Crystal  Symmetry  System  Functional  Remark  Result
rhombohedral ScI$_{3}$  R$\bar{3}$, #148  +3% biaxial strain in the (0001) plane, other dimensions held  r2SCAN+D3(BJ)  -  mean distance to the nearest neighbour 2.902 Å; shortest distance from I to its first shell of neighbours 2.902 Å; longest distance from I to its first shell of neighbours 2.903 Å
Ta3Sn  Pm-3n  -3.6% biaxial strain in the (001) plane, other dimensions held  DFT-r2SCAN  -  mean distance to the nearest neighbour 2.631 Å; shortest distance from Sn to its first shell of neighbours 2.863 Å; longest distance from Sn to its first shell of neighbours 2.929 Å
orthorhombic Li$_{2}$PtO$_{2}$  Immm, #71  on the lattice of Li2NiO2  DFT-r2SCAN  -  mean distance to the nearest neighbour 1.914 Å; mean distance from the Pt site to its 4 nearest neighbours 2.000 Å
orthorhombic ScGa$_{2}$N$_{3}$  Immm, #71  on the lattice of ScIn2N3  DFT-PBEsol  -  mean distance to the nearest neighbour 2.243 Å; mean distance from the Ga site to its 6 nearest neighbours 2.282 Å
trigonal W$_{2}$Ti$_{2}$S$_{7}$Se  P3m1, #156  +3% biaxial strain in the (0001) plane, other dimensions held  r2SCAN+D3(BJ)  -  mean distance to the nearest neighbour 2.450 Å; shortest distance from W to its first shell of neighbours 2.450 Å; longest distance from W to its first shell of neighbours 2.450 Å
AlB2N2P  I-4m2  +3% uniaxial strain along [001], other dimensions held  DFT-r2SCAN  -  mean distance to the nearest neighbour 1.790 Å; shortest distance from B to its first shell of neighbours 1.734 Å; longest distance from B to its first shell of neighbours 1.923 Å
rhombohedral K$_{3}$Sc$_{2}$AlSb$_{3}$H$_{3}$  R3, #146  on the lattice of Rb3Sc2AlSb3H3  DFT-r2SCAN  -  mean distance to the nearest neighbour 2.304 Å; mean distance from the K site to its 3 nearest neighbours 2.899 Å
hexagonal ScN  P6$_{3}$/mmc, #194  on the lattice of YN  DFT-r2SCAN  -  mean distance to the nearest neighbour 2.320 Å; mean distance from the Sc site to its 5 nearest neighbours 2.373 Å
TiNi  Pmma  on the lattice of TiPd  DFT-r2SCAN  -  mean distance to the nearest neighbour 2.576 Å; mean distance from the Ni site to its 12 nearest neighbours 2.776 Å
trigonal W$_{2}$CrSi$_{2}$C$_{5}$  P3m1, #156  on the lattice of W2HfSi2C5  DFT-r2SCAN  -  mean distance to the nearest neighbour 1.987 Å; mean distance from the Cr site to its 4 nearest neighbours 1.996 Å
MgWRh2  P4/mmm  +4.5% biaxial strain in the (100) plane, other dimensions held  DFT-r2SCAN  -  mean distance to the nearest neighbour 2.749 Å; shortest distance from W to its first shell of neighbours 2.708 Å; longest distance from W to its first shell of neighbours 3.003 Å
Na2CdSnS4  I-4  +1.12% shear strain between [110] and [001]  DFT-r2SCAN  -  mean distance to the nearest neighbour 2.513 Å; shortest distance from Na to its first shell of neighbours 2.727 Å; longest distance from Na to its first shell of neighbours 2.832 Å
hcp Hf  -  +1% biaxial strain in the (10-10) plane, other dimensions held  DFT-r2SCAN  -  mean distance to the nearest neighbour 3.149 Å; shortest distance from Hf to its first shell of neighbours 3.149 Å; longest distance from Hf to its first shell of neighbours 3.231 Å
hexagonal Ba$_{2}$SrCl$_{6}$  P$\bar{6}$2m, #189  +1.5% shear strain between [1-100] and [0001]  DFT-r2SCAN  -  mean distance to the nearest neighbour 3.104 Å; shortest distance from Sr to its first shell of neighbours 2.988 Å; longest distance from Sr to its first shell of neighbours 3.269 Å
orthorhombic PdCd$_{2}$Ga  Fmmm, #69  on the lattice of PdAu2Ga  DFT-r2SCAN  -  mean distance to the nearest neighbour 2.708 Å; mean distance from the Cd site to its first shell of neighbours 2.881 Å
Ag2HgGaF6  C2/m  -  DFT-r2SCAN  doubtful: two programs disagree under PBEsol  mean distance to the nearest neighbour 2.032 Å
trigonal WTi$_{3}$SSe$_{7}$  P3m1, #156  on the lattice of WMo3SSe7  r2SCAN+D3(BJ)  -  mean distance to the nearest neighbour 2.497 Å; mean distance from the Ti site to its 6 nearest neighbours 2.497 Å
LiGaSe2  P-4m2  on the lattice of LiGaS2  DFT-r2SCAN  -  mean distance to the nearest neighbour 2.340 Å; mean distance from the Se site to its 4 nearest neighbours 2.343 Å
cubic Y$_{3}$GaN  Pm$\bar{3}$m, #221  +1.6% uniaxial strain along [001], other dimensions held  DFT-r2SCAN  -  mean distance to the nearest neighbour 2.572 Å; shortest distance from Ga to its first shell of neighbours 3.349 Å; longest distance from Ga to its first shell of neighbours 3.376 Å
hexagonal Ca$_{2}$InCuP$_{2}$  P$\bar{6}$m2, #187  on the lattice of Ca2AuCuP2  DFT-r2SCAN  -  mean distance to the nearest neighbour 2.599 Å; mean distance from the In site to its 3 nearest neighbours 2.396 Å
tetragonal MnRh$_{2}$Al$_{3}$  P4/mmm, #123  on the lattice of MnCo2Al3  DFT-PBEsol  -  mean distance to the nearest neighbour 2.460 Å; mean distance from the Rh site to its 8 nearest neighbours 2.492 Å
Ba2HFI2  P-4m2, tetragonal  at the lattice parameters of Ba2HFBr2  DFT-r2SCAN  -  mean distance to the nearest neighbour 2.884 Å; mean distance from the I site to its 9 nearest neighbours 3.453 Å
trigonal Sb$_{4}$Se$_{4}$BrCl$_{3}$  P3m1, #156  -3.6% uniaxial strain along [1-100]  r2SCAN+D3(BJ)  doubtful  mean distance to the nearest neighbour 2.731 Å; shortest distance from Sb to its first shell of neighbours 2.671 Å; longest distance from Sb to its first shell of neighbours 3.055 Å; mean transverse strain 1.616 %
tetragonal Zr$_{3}$Pt$_{4}$As$_{4}$  I$\bar{4}$2m, #121  on the lattice of Zr3Pt4Sb4  DFT-r2SCAN  -  mean distance to the nearest neighbour 2.685 Å; mean distance from the As site to its first shell of neighbours 2.889 Å